First-principles data

Q: What does r²SCAN+rVV10 give for NpSbTe in #129?
A: The cell volume per atom is 28.9 Å^3/atom.

Q: What does r²SCAN+U give for Bi2NiFeO6 in Pc?
A: The max. AM spin splitting is 0.15 eV, the average altermagnetic spin splitting is 0.031 eV and the energy gain of the most stable altermagnetic configuration over the lowest non-altermagnetic one is 3.0 meV per magnetic atom.

As measured, CuAlTe2 (I-42d) has a band gap of 2.06 eV (approximate).
Task: estimate the HSE06 result for CuAlTe2 in I-42d.
Answer: calculated bandgap energy 2.20 eV

Task: estimate the r²SCAN+U result for LiCo7O8 in #139.
Answer: enthalpy of formation -1.31 eV/atom

Q: What does HSE06 give for AlHTe in #29?
A: The enthalpy of formation is -0.31 eV/atom.

Task: estimate the HSE06 result for barium zinc oxysulfide in #63.
Answer: enthalpy of formation -1.93 eV/atom

Q: What does r2SCAN give for Mn2CrHf2N5 in #12?
A: The calculated direct gap E_g^dir is 1.04 eV.

Q: What does HSE06 give for RbCu3O4 in #123?
A: The calculated direct gap E_g^dir is 2.92 eV.

Q: What does r²SCAN+U give for CoMnCrO4 in #15?
A: The enthalpy of formation is -1.97 eV/atom.

Q: What does r²SCAN, against HSE06's band edges give for the V_O defect in SrBe3O4 in #190?
A: The E_C − E_D is 1.59 eV and the trap depth of the deepest defect level, relative to the nearest band edge is 2.40 eV.

Task: estimate the r²SCAN+rVV10 result for ordered Sn0.5Ge0.5Te in #160.
Answer: enthalpy of formation -0.15 eV/atom

Q: What does r²SCAN+rVV10 give for niobium dioxyfluoride in #51?
A: The cell volume per atom is 14.9 Å^3/atom.